Computed values

We ran HSE06 on r2SCAN geometries on a Ga atom (bonded to 4 O; to 5 O without the defect; 2.38 Å from the defect) at interstitial H (charge +1; as a hydroxyl; nearest metals Zn at 2.4 Å, Ga at 2.4 Å, In at 2.6 Å, In at 2.6 Å and In at 2.7 Å) in amorphous indium gallium zinc oxide with an atomic ratio of In:Ga:Zn = 1:2:1 (remark: such values missed their lab check; a learned potential made the glass) and found that its ⁷¹Ga QCC (C_Q) is 17.1 MHz. We ran LAK on r2SCAN geometries on a Ga atom (bonded to 5 O; 3.73 Å from the defect) at an O vacancy holding one H (charge -1; as H on metal; the missing O was bonded to 3 Ga; nearest metals Ga at 1.8 Å, Ga at 1.8 Å, Ga at 2.0 Å, Ga at 3.3 Å and Ga at 3.6 Å) in amorphous ternary oxide containing indium and gallium in a mole ratio of 1 to 5 (remark: such values missed their lab check; a learned potential made the glass; metals trap two of the electrons, and in HSE06 such forms are almost never as stable as charge +1) and found that its ⁷¹Ga QCC (C_Q) is 16.9 MHz. When a Ga atom (bonded to 6 O; to 5 O without the defect; 3.98 Å from the defect) at an O vacancy with one H 2.2 Å away (charge -1; as H on metal; the missing O was bonded to 4 In; the metals nearest to the vacant site are In at 1.8 Å, In at 2.0 Å, In at 2.4 Å, In at 2.6 Å and In at 3.7 Å) in amorphous indium gallium zinc oxide with an atomic ratio of In:Ga:Zn = 3:1:1 is calculated with r²SCAN (remark: such values missed their lab check; a learned potential made the glass; it may ionize in a larger cell; metals trap two of the electrons, and in HSE06 such forms are almost never as stable as charge +1), the ⁷¹Ga QCC (C_Q) is -12.0 MHz and the electric-field-gradient (EFG) asymmetry η is 0.76. When a Ga atom (bonded to 5 O; 3.87 Å from the defect) at an O vacancy holding one H (charge -1; as H on metal; the missing O was bonded to 3 In; nearest metals In at 1.7 Å, In at 1.8 Å, In at 2.2 Å, Zn at 3.1 Å and In at 3.2 Å) in InGaZnO4 in the amorphous state is calculated with LAK on r2SCAN geometries (remark: such values missed their lab check; a learned potential made the glass; it may ionize in a larger cell; metals trap two of the electrons, and in HSE06 such forms are almost never as stable as charge +1), the ⁷¹Ga QCC (C_Q) is -27.7 MHz. When a Ga atom (bonded to 4 O; 3.28 Å from the defect) at an O vacancy (charge +2; the missing O was bonded to 2 Ga and 1 Zn; nearest metals Ga at 1.9 Å, Zn at 2.6 Å, Ga at 2.6 Å, Ga at 3.3 Å and Zn at 3.4 Å) in amorphous In-Ga-Zn oxide (In:Ga:Zn = 1:3:2) is calculated with HSE06 on r2SCAN geometries (remark: such values missed their lab check; a learned potential made the glass), the ⁷¹Ga QCC (C_Q) is -18.9 MHz. We ran r²SCAN on a Ga atom (bonded to 4 O at 1.79 to 1.96 Å) in amorphous Ga-Zn oxide (Ga:Zn = 1:1) (defect-free, quenched sample 3) (remark: such values missed their lab check; a learned potential made the glass) and found that its ⁷¹Ga QCC (C_Q) is 22.9 MHz and its electric-field-gradient (EFG) asymmetry η is 0.82. We ran r²SCAN on a Ga atom (bonded to 4 O at 1.82 to 1.89 Å) (the higher in coupling of 2 such) in amorphous Ga-Zn oxide (Ga:Zn = 1:2) (defect-free, quenched sample 7) (remark: such values missed their lab check; a learned potential made the glass) and found that its ⁷¹Ga QCC (C_Q) is 19.8 MHz and its electric-field-gradient (EFG) asymmetry η is 0.80. We ran r²SCAN on a Ga atom (bonded to 6 O; 3.72 Å from the defect) at an O vacancy with one H 3.3 Å away (charge -1; as H on metal; the missing O was bonded to 1 In and 2 Ga; the metals nearest to the vacant site are In at 1.5 Å, Ga at 1.7 Å, Ga at 2.7 Å, Ga at 3.5 Å and In at 3.7 Å) in amorphous ternary oxide containing indium and gallium in a mole ratio of 1 to 1 (remark: such values missed their lab check; a learned potential made the glass; metals trap two of the electrons, and in HSE06 such forms are almost never as stable as charge +1) and found that its ⁷¹Ga QCC (C_Q) is -17.4 MHz and its electric-field-gradient (EFG) asymmetry η is 0.58.